At the r2SCAN+rVV10 level, TaSe2 (P63/mmc) (layer: kind 1 of 2) shows an exfoliation energy per unit area of 24.4 meV/Å², a per-atom exfoliation energy of 85 meV/atom, a monolayer DOS at EF of 0.57 per eV per atom, a work function of the layer of 4.78 eV and a geometric thickness of one layer (without vdW radii) of 3.26 Å. At the r2SCAN+rVV10 with HSE06 band edges level, antimony on the selenium site (Sb_Se) in Ba₂P₂Se₆ (barium hexaselenodiphosphate(IV)) (P2₁/c) (site 4e at 0.33 0.52 0.26) shows an acceptor ionization energy (0/-) of 1.40 eV and a (0/-) charge transition level below the CBM of 1.74 eV. At the DFT-r2SCAN level, a La₂Rh₆B(100) slab (Fm-3m) (terminated by a half-occupied layer of La₂Rh₂ over Rh₄B) shows a work function φ of 2.8 eV. At the r2SCAN with HSE06 band edges level, antisite phosphorus on the silicon sublattice (P_Si) in KSi₂P₃ (C2/c) (site 8f at 0.22 0.44 0.63) shows a (+/0) charge transition level above the VBM of 1.60 eV and a donor ionization energy (+/0) of 0.08 eV. According to r2SCAN+rVV10 with HSE06 band edges, antisite tellurium on the cadmium sublattice (Te_Cd) in Cd₃Te₂Se (Cc) (site 4a at 0.0 0.24 0.52) has a (-/2-) charge transition level above the VBM of 1.39 eV and a (-/2-) charge transition level below the CBM of 0.08 eV. According to DFT-r2SCAN, a pair of Hf_Mn and Mn_Hf antisite defects in HfMn (Fd-3m) (charge: 0) has an energy required to interchange two atoms on nearby lattice sites of 1.18 eV. At the DD-RSH-CAM level, lithium on the magnesium site (Li_Mg) in RbMgAsI₆ (P312) (remark: further charges may be stable) shows an acceptor ionization energy (0/-) of 1.11 eV and a (0/-) charge transition level below the CBM of 2.91 eV. At the DFT-r2SCAN level, the (001) facet of Cu₃Si (tricopper silicide) (Pmmn) (terminated by 2 Cu over Si) shows a work function φ of 4.6 eV.